{"compound": "Sr2PdAu(331)", "space_group": "Fm-3m", "method": "r²SCAN", "surface formation energy [J/m²]": 0.62}